Simulation summary

Calculations on the vacancy-Si pair (VO–SiHf) in ordered Hf$_{0.5}$Zr$_{0.5}$O$_{2}$ (Pc, No. 7) (polar orthorhombic phase, Hf and Zr in alternate (001) planes, charge -1, at a 3-fold site of O, C1 symmetry, atom: the defect's Si, with 2 O as neighbours) with DFT (r2SCAN) yield a single-atom spring constant k$_{max}$ along the stiffest direction with all other atoms clamped of 20.7 eV/Å², a middle eigenvalue of the on-site force-constant matrix with all other atoms held fixed of 18.6 eV/Å² and a smallest eigenvalue of the on-site force-constant matrix with all other atoms held fixed of 4.17 eV/Å².
With DFT (r2SCAN), we obtain for the H-H pair (H$_{i}$–H$_{i}$) in hexagonal La$_{2}$O$_{3}$ (P-3m1, No. 164) (charge 0, C2h symmetry, atom: one of the defect's two H, with 1 H and 3 La as neighbours) a single-atom spring constant k$_{max}$ along the stiffest direction with all other atoms clamped of 33.7 eV/Å², a middle eigenvalue of the on-site force-constant matrix with all other atoms held fixed of 1.67 eV/Å², a smallest eigenvalue of the on-site force-constant matrix with all other atoms held fixed of 1.51 eV/Å² and a ΔZPE (H − D, harmonic approximation) of 64 meV.
Calculations on interstitial N next to interstitial N in wurtzite AlN (P63mc) (charge +1, C1 symmetry, atom: one of the defect's two N, with 2 N and 2 Al as neighbours) with DFT (r2SCAN) yield a single-atom spring constant k$_{max}$ along the stiffest direction with all other atoms clamped of 59.5 eV/Å², a middle eigenvalue of the on-site force-constant matrix with all other atoms held fixed of 41.5 eV/Å² and a smallest eigenvalue of the on-site force-constant matrix with all other atoms held fixed of 5.55 eV/Å².
With DFT (r2SCAN), we obtain for the O-Si pair (O$_{i}$–Si$_{Ga}$) in β-Ga$_{2}$O$_{3}$ (charge +1, at a 4-fold site of Ga and a 3-fold site of O, Cs symmetry, atom: the defect's O, with 1 O and 1 Si as neighbours) a single-atom spring constant k$_{max}$ along the stiffest direction with all other atoms clamped of 36.6 eV/Å², a middle eigenvalue of the on-site force-constant matrix with all other atoms held fixed of 27.2 eV/Å² and a smallest eigenvalue of the on-site force-constant matrix with all other atoms held fixed of 3.76 eV/Å².
Calculations on N on S's site next to N on S's site in 2H-MoS2 (P63/mmc) (2H polytype, at the measured lattice, charge 0, D3h symmetry, atom: the other of the defect's two N, with 1 N and 3 Mo as neighbours) with DFT (r2SCAN) (remark: the structure may be metastable in r2SCAN) yield a single-atom spring constant k$_{max}$ along the stiffest direction with all other atoms clamped of 21.0 eV/Å², a middle eigenvalue of the on-site force-constant matrix with all other atoms held fixed of 20.9 eV/Å² and a smallest eigenvalue of the on-site force-constant matrix with all other atoms held fixed of 17.9 eV/Å².
With DFT (r2SCAN), we obtain for the Si-P pair (SiGe–PGe) in Ge-I (at the measured lattice, charge +1, C3v symmetry, atom: the defect's Si, with 1 P and 3 Ge as neighbours) a single-atom spring constant k$_{max}$ along the stiffest direction with all other atoms clamped of 12.4 eV/Å², a middle eigenvalue of the on-site force-constant matrix with all other atoms held fixed of 12.4 eV/Å² and a smallest eigenvalue of the on-site force-constant matrix with all other atoms held fixed of 10.6 eV/Å².
Calculations on the O-Nb pair (OSe–NbW) in 2H-WSe$_{2}$ (2H polytype, at the measured lattice, charge -1, Cs symmetry, atom: the defect's O, with 2 W and 1 Nb as neighbours) with DFT (r2SCAN) yield a single-atom spring constant k$_{max}$ along the stiffest direction with all other atoms clamped of 15.2 eV/Å², a middle eigenvalue of the on-site force-constant matrix with all other atoms held fixed of 13.7 eV/Å² and a smallest eigenvalue of the on-site force-constant matrix with all other atoms held fixed of 12.4 eV/Å².
With DFT (r2SCAN), we obtain for the vacancy-Si pair (VHf–SiHf) in tetragonal HfSiO$_{4}$ (I4$_{1}$/amd, No. 141) (charge -4, C2 symmetry, atom: the defect's Si, with 4 O as neighbours) a single-atom spring constant k$_{max}$ along the stiffest direction with all other atoms clamped of 59.8 eV/Å², a middle eigenvalue of the on-site force-constant matrix with all other atoms held fixed of 43.7 eV/Å² and a smallest eigenvalue of the on-site force-constant matrix with all other atoms held fixed of 31.7 eV/Å².
With DFT (r2SCAN), we obtain for vanadium (V, which isn't a vacancy) on Si's site next to interstitial C in 4H-SiC (P63mc) (4H polytype, charge +1, C3v symmetry, atom: the defect's C, with 1 C and 1 V as neighbours) (remark: the ground state's spin is unsure) a single-atom spring constant k$_{max}$ along the stiffest direction with all other atoms clamped of 75.6 eV/Å², a middle eigenvalue of the on-site force-constant matrix with all other atoms held fixed of 8.12 eV/Å² and a smallest eigenvalue of the on-site force-constant matrix with all other atoms held fixed of 8.06 eV/Å².
Calculations on the F-B pair (FO–BBe) in wurtzite BeO (charge +1, Cs symmetry, atom: the defect's B, with 3 O as neighbours) with DFT (r2SCAN) yield a single-atom spring constant k$_{max}$ along the stiffest direction with all other atoms clamped of 24.4 eV/Å², a middle eigenvalue of the on-site force-constant matrix with all other atoms held fixed of 23.0 eV/Å² and a smallest eigenvalue of the on-site force-constant matrix with all other atoms held fixed of 21.8 eV/Å².
With DFT (r2SCAN), we obtain for the S-Al pair (SO–AlSi) in α-quartz SiO$_{2}$ (charge +3, C1 symmetry, atom: the defect's S, with 2 O as neighbours) (remark: the structure may be metastable in r2SCAN) a single-atom spring constant k$_{max}$ along the stiffest direction with all other atoms clamped of 38.2 eV/Å², a middle eigenvalue of the on-site force-constant matrix with all other atoms held fixed of 16.3 eV/Å² and a smallest eigenvalue of the on-site force-constant matrix with all other atoms held fixed of 9.32 eV/Å².